Computed values

When Pb₂FeNbO₆ (P4/mmm, #123) (-1.6% (001) biaxial strain) is calculated with PBEsol, the electronic density of states near the Fermi level (within about 0.2 eV) is 0.287 states/eV per atom, the spin polarization near the Fermi level is -44.84 %, the largest local spin magnetic moment μ_spin is 3.067 μB, the strain energy is 5.649 meV per atom and the average in-plane stress (σxx + σyy)/2 (tensile > 0) is -4.513 GPa. In experiments on unstrained PbFe0.5Nb0.5O3 (alloy, rhombohedral perovskite, R3), the ordered moment is 0.8 μB (polycrystal, for Fe, 77 K, neutron diffraction). We ran PBE on GaAlNSb (P3m1, #156) and found that its electronic density of states near the Fermi level (within about 0.2 eV) is 0.335 states/eV per atom. When Sn₄SiGe₃ (P3m1, #156) (+3% (0001) biaxial strain) is calculated with LAK, the electronic density of states near the Fermi level (within about 0.2 eV) is 0.076 states/eV per atom. We ran revPBE on calcite-type VBO₃ (R-3c, #167) (+1% (0001) biaxial strain) and found that its electronic density of states near the Fermi level (within about 0.2 eV) is 0.425 states/eV per atom, its spin polarization near the Fermi level is 100 % and its largest local spin magnetic moment μ_spin is 1.877 μB. When In₂O₂Te (I4/mmm, #139) is calculated with LDA, the electronic density of states near the Fermi level (within about 0.2 eV) is 0.220 states/eV per atom. We ran LDA on WPtSe₄ (P2/m, #10) and found that its electronic density of states near the Fermi level (within about 0.2 eV) is 0.525 states/eV per atom. When B27 TiSi (ε = +1.6% along [010], all other strain components zero) is calculated with LAK, the electronic density of states near the Fermi level (within about 0.2 eV) is 0.264 states/eV per atom. We ran revTPSS on B20 MnSi (P213) (+1% biaxial strain in the (001) plane, other dimensions held) and found that its electronic density of states near the Fermi level (within about 0.2 eV) is 0.531 states/eV per atom, its spin polarization near the Fermi level is -71.30 % and its largest local spin magnetic moment μ_spin is 1.061 μB. In the lab, unstrained MnSi (B20, P213) shows an ordered moment of 0.4 μB (for Mn, approximate, low-temperature helical phase).